Simulation summary

Fe2CoMn in P2/m, no. 10 / DFT-PBEsol / mean distance from the Mn site to its 8 nearest neighbours: 2.410 Å